Simulation summary

r2SCAN meta-GGA gives Sc2Zr4GeSe12 (C2/m) an average surface energy γ_avg of the Wulff particle of 0.18 J m⁻², an area fraction of the dominant facet family in the Wulff shape of 72 %, a flatness of the Wulff polyhedron of 5.3, an elongation of the equilibrium crystal shape of 1.12, an equilibrium crystal shape (ECS) sphericity Ψ of 0.58 and a 5 nm particle formation energy of -1.448 eV atom⁻¹. r2SCAN meta-GGA gives Si3N4 (#10) an average surface energy γ_avg of the Wulff particle of 2.35 J m⁻², an area fraction of the dominant facet family in the Wulff shape of 27 %, a flatness of the Wulff polyhedron of 1.08, an elongation of the equilibrium crystal shape of 1.23, an equilibrium crystal shape (ECS) sphericity Ψ of 0.91 and a 5 nm particle formation energy of -1.011 eV atom⁻¹. When Si3N4 (phase not stated) is measured, the mean surface energy is 1.8 J/m² (powder, clean, not oxidised). r2SCAN meta-GGA predicts that MoB2O6 (#2) has an average surface energy γ_avg of the Wulff particle of 0.19 J m⁻², an area fraction of the dominant facet family in the Wulff shape of 42 %, a flatness of the Wulff polyhedron of 1.02, an elongation of the equilibrium crystal shape of 2.56, an equilibrium crystal shape (ECS) sphericity Ψ of 0.74 and a 5 nm particle formation energy of -2.240 eV atom⁻¹. r2SCAN meta-GGA predicts that AcTaO4 (#15) has an average surface energy γ_avg of the Wulff particle of 0.92 J m⁻², an area fraction of the dominant facet family in the Wulff shape of 28 %, a flatness of the Wulff polyhedron of 1.44, an elongation of the equilibrium crystal shape of 1.01, an equilibrium crystal shape (ECS) sphericity Ψ of 0.91 and a 5 nm particle formation energy of -3.400 eV atom⁻¹. r2SCAN meta-GGA gives WMoO6 (P-1) an average surface energy γ_avg of the Wulff particle of 0.44 J m⁻², an area fraction of the dominant facet family in the Wulff shape of 41 %, a flatness of the Wulff polyhedron of 1.13, an elongation of the equilibrium crystal shape of 1.72, an equilibrium crystal shape (ECS) sphericity Ψ of 0.80 and a 5 nm particle formation energy of -2.128 eV atom⁻¹. r2SCAN+rVV10 predicts that Na3TaTe4 (#31) has an average surface energy γ_avg of the Wulff particle of 0.26 J m⁻² and a flatness of the Wulff polyhedron of 1.18. r2SCAN meta-GGA gives La2CuSiI (#194) an average surface energy γ_avg of the Wulff particle of 0.67 J m⁻², an area fraction of the dominant facet family in the Wulff shape of 40 %, a flatness of the Wulff polyhedron of 1.91, an elongation of the equilibrium crystal shape of 1, an equilibrium crystal shape (ECS) sphericity Ψ of 0.89 and a 5 nm particle formation energy of -0.854 eV atom⁻¹. r2SCAN+rVV10 gives Sr2PtZn (#194) an average surface energy γ_avg of the Wulff particle of 0.60 J m⁻², an area fraction of the dominant facet family in the Wulff shape of 32 %, a flatness of the Wulff polyhedron of 2.04, an elongation of the equilibrium crystal shape of 1, an equilibrium crystal shape (ECS) sphericity Ψ of 0.87 and a 5 nm particle formation energy of -0.444 eV atom⁻¹. r2SCAN meta-GGA predicts that SrIrO4 (#60) has an average surface energy γ_avg of the Wulff particle of 0.70 J m⁻², an area fraction of the dominant facet family in the Wulff shape of 40 %, a flatness of the Wulff polyhedron of 1.09, an elongation of the equilibrium crystal shape of 1.18, an equilibrium crystal shape (ECS) sphericity Ψ of 0.92 and a 5 nm particle formation energy of -1.563 eV atom⁻¹. r2SCAN+rVV10 gives Tl3TaTe4 (#62) an average surface energy γ_avg of the Wulff particle of 0.22 J m⁻², a flatness of the Wulff polyhedron of 1.19, an elongation of the equilibrium crystal shape of 1.09, an equilibrium crystal shape (ECS) sphericity Ψ of 0.92 and a 5 nm particle formation energy of -0.260 eV atom⁻¹. r2SCAN meta-GGA predicts that α-PbO2-type SnO2 has an average surface energy γ_avg of the Wulff particle of 1.55 J m⁻², an area fraction of the dominant facet family in the Wulff shape of 46 %, a flatness of the Wulff polyhedron of 1.06, an elongation of the equilibrium crystal shape of 1.07, an equilibrium crystal shape (ECS) sphericity Ψ of 0.94 and a 5 nm particle formation energy of -1.705 eV atom⁻¹. r2SCAN meta-GGA predicts that Ti3O5 (#63) has an average surface energy γ_avg of the Wulff particle of 0.90 J m⁻², an area fraction of the dominant facet family in the Wulff shape of 45 %, a flatness of the Wulff polyhedron of 1.03, an elongation of the equilibrium crystal shape of 1.09, an equilibrium crystal shape (ECS) sphericity Ψ of 0.87 and a 5 nm particle formation energy of -3.138 eV atom⁻¹. r2SCAN+rVV10 gives BaCuAs (P63/mmc) an average surface energy γ_avg of the Wulff particle of 0.84 J m⁻², an area fraction of the dominant facet family in the Wulff shape of 42 %, a flatness of the Wulff polyhedron of 1, an elongation of the equilibrium crystal shape of 1.04, an equilibrium crystal shape (ECS) sphericity Ψ of 0.95 and a 5 nm particle formation energy of -0.750 eV atom⁻¹. r2SCAN meta-GGA predicts that ThCN (#12) has an average surface energy γ_avg of the Wulff particle of 0.90 J m⁻², an area fraction of the dominant facet family in the Wulff shape of 63 %, a flatness of the Wulff polyhedron of 1.05, an elongation of the equilibrium crystal shape of 1.36, an equilibrium crystal shape (ECS) sphericity Ψ of 0.82 and a 5 nm particle formation energy of -0.998 eV atom⁻¹. r2SCAN meta-GGA predicts that Co2AlGe (Fm-3m) has an average surface energy γ_avg of the Wulff particle of 1.59 J m⁻², a flatness of the Wulff polyhedron of 1, an elongation of the equilibrium crystal shape of 1, an equilibrium crystal shape (ECS) sphericity Ψ of 0.90 and a 5 nm particle formation energy of -0.114 eV atom⁻¹. r2SCAN+rVV10 gives LiAlTe2 (#115) (face: (0 0 1)) an average surface energy γ_avg of the Wulff particle of 0.46 J m⁻², an area fraction of the dominant facet family in the Wulff shape of 49 %, a flatness of the Wulff polyhedron of 1.04, an elongation of the equilibrium crystal shape of 1, an equilibrium crystal shape (ECS) sphericity Ψ of 0.92 and a 5 nm particle formation energy of -0.696 eV atom⁻¹. r2SCAN meta-GGA predicts that Ti3AlC (#221) has an average surface energy γ_avg of the Wulff particle of 2.27 J m⁻², an area fraction of the dominant facet family in the Wulff shape of 64 %, a flatness of the Wulff polyhedron of 1, an elongation of the equilibrium crystal shape of 1, an equilibrium crystal shape (ECS) sphericity Ψ of 0.92 and a 5 nm particle formation energy of -0.397 eV atom⁻¹. r2SCAN meta-GGA predicts that Pb4La4Th5O20 (#63) has an average surface energy γ_avg of the Wulff particle of 0.45 J m⁻², an area fraction of the dominant facet family in the Wulff shape of 72 %, a flatness of the Wulff polyhedron of 1.05, an elongation of the equilibrium crystal shape of 2.19, an equilibrium crystal shape (ECS) sphericity Ψ of 0.81 and a 5 nm particle formation energy of -3.161 eV atom⁻¹. r2SCAN meta-GGA gives KBC7 (#47) an average surface energy γ_avg of the Wulff particle of 0.91 J m⁻², an area fraction of the dominant facet family in the Wulff shape of 69 %, a flatness of the Wulff polyhedron of 6.15, an elongation of the equilibrium crystal shape of 1.02, an equilibrium crystal shape (ECS) sphericity Ψ of 0.57 and a 5 nm particle formation energy of 0.030 eV atom⁻¹. r2SCAN meta-GGA predicts that BaCu3 (#166) has an average surface energy γ_avg of the Wulff particle of 0.78 J m⁻², an area fraction of the dominant facet family in the Wulff shape of 34 %, a flatness of the Wulff polyhedron of 1.09, an elongation of the equilibrium crystal shape of 1, an equilibrium crystal shape (ECS) sphericity Ψ of 0.95 and a 5 nm particle formation energy of 0.103 eV atom⁻¹. r2SCAN+rVV10 gives Cs3Bi2Ta3O12 (#11) an average surface energy γ_avg of the Wulff particle of 0.26 J m⁻², an area fraction of the dominant facet family in the Wulff shape of 68 %, a flatness of the Wulff polyhedron of 4.05, an elongation of the equilibrium crystal shape of 1.04, an equilibrium crystal shape (ECS) sphericity Ψ of 0.64 and a 5 nm particle formation energy of -2.386 eV atom⁻¹. r2SCAN meta-GGA gives V2O5 (#135) (face: (1 0 1)) (remark: with most of the surface rearranged) an average surface energy γ_avg of the Wulff particle of 0.18 J m⁻², an area fraction of the dominant facet family in the Wulff shape of 72 %, a flatness of the Wulff polyhedron of 1, an elongation of the equilibrium crystal shape of 2.92, an equilibrium crystal shape (ECS) sphericity Ψ of 0.77 and a 5 nm particle formation energy of -2.431 eV atom⁻¹. r2SCAN meta-GGA gives Ba3SiO5 (I4/mcm) an average surface energy γ_avg of the Wulff particle of 0.79 J m⁻², an area fraction of the dominant facet family in the Wulff shape of 56 %, a flatness of the Wulff polyhedron of 1, an elongation of the equilibrium crystal shape of 1.05, an equilibrium crystal shape (ECS) sphericity Ψ of 0.92 and a 5 nm particle formation energy of -3.050 eV atom⁻¹. DFT (PBEsol) gives Ag2Ge13O24 (#14) an average surface energy γ_avg of the Wulff particle of 0.53 J m⁻², an area fraction of the dominant facet family in the Wulff shape of 66 %, a flatness of the Wulff polyhedron of 3.28, an elongation of the equilibrium crystal shape of 1.23, an equilibrium crystal shape (ECS) sphericity Ψ of 0.67 and a 5 nm particle formation energy of -1.519 eV atom⁻¹. r2SCAN meta-GGA predicts that CsW9N12 (#189) has an average surface energy γ_avg of the Wulff particle of 0.76 J m⁻², an area fraction of the dominant facet family in the Wulff shape of 65 %, a flatness of the Wulff polyhedron of 4.12, an elongation of the equilibrium crystal shape of 1, an equilibrium crystal shape (ECS) sphericity Ψ of 0.68 and a 5 nm particle formation energy of -0.303 eV atom⁻¹. r2SCAN meta-GGA gives Zr (Cmcm) an average surface energy γ_avg of the Wulff particle of 1.75 J m⁻², an area fraction of the dominant facet family in the Wulff shape of 21 %, a flatness of the Wulff polyhedron of 1, an elongation of the equilibrium crystal shape of 1.01, an equilibrium crystal shape (ECS) sphericity Ψ of 0.96 and a 5 nm particle formation energy of 0.340 eV atom⁻¹. When Zr (α (hcp), P63/mmc) is measured, the mean surface energy is 1.9 J/m². r2SCAN meta-GGA predicts that BaSrPt2O6 (#11) has an average surface energy γ_avg of the Wulff particle of 0.73 J m⁻², an area fraction of the dominant facet family in the Wulff shape of 57 %, a flatness of the Wulff polyhedron of 1.08, an elongation of the equilibrium crystal shape of 3.07, an equilibrium crystal shape (ECS) sphericity Ψ of 0.79 and a 5 nm particle formation energy of -1.620 eV atom⁻¹. r2SCAN+rVV10 predicts that KSr3N6 (#129) has an average surface energy γ_avg of the Wulff particle of 0.30 J m⁻², an area fraction of the dominant facet family in the Wulff shape of 53 %, a flatness of the Wulff polyhedron of 2.35, an elongation of the equilibrium crystal shape of 1, an equilibrium crystal shape (ECS) sphericity Ψ of 0.75 and a 5 nm particle formation energy of -0.558 eV atom⁻¹. r2SCAN meta-GGA gives ScZr2Au2 (I4/mmm) an average surface energy γ_avg of the Wulff particle of 1.49 J m⁻², a flatness of the Wulff polyhedron of 1.09, an elongation of the equilibrium crystal shape of 1, an equilibrium crystal shape (ECS) sphericity Ψ of 0.96 and a 5 nm particle formation energy of -0.360 eV atom⁻¹. r2SCAN+rVV10 gives MnHf3Se7 (#147) an average surface energy γ_avg of the Wulff particle of 0.52 J m⁻², an area fraction of the dominant facet family in the Wulff shape of 39 %, a flatness of the Wulff polyhedron of 2.21, an elongation of the equilibrium crystal shape of 1, an equilibrium crystal shape (ECS) sphericity Ψ of 0.84 and a 5 nm particle formation energy of -1.304 eV atom⁻¹. r2SCAN+rVV10 gives Ba4Ti2O7(O2) (#51) an average surface energy γ_avg of the Wulff particle of 0.78 J m⁻², an area fraction of the dominant facet family in the Wulff shape of 51 %, a flatness of the Wulff polyhedron of 1.93, an elongation of the equilibrium crystal shape of 1.2, an equilibrium crystal shape (ECS) sphericity Ψ of 0.81 and a 5 nm particle formation energy of -3.024 eV atom⁻¹. r2SCAN meta-GGA gives LaTiNbO6 (#19) an average surface energy γ_avg of the Wulff particle of 1.03 J m⁻², an area fraction of the dominant facet family in the Wulff shape of 49 %, a flatness of the Wulff polyhedron of 1.01, an elongation of the equilibrium crystal shape of 1.02, an equilibrium crystal shape (ECS) sphericity Ψ of 0.88 and a 5 nm particle formation energy of -3.280 eV atom⁻¹.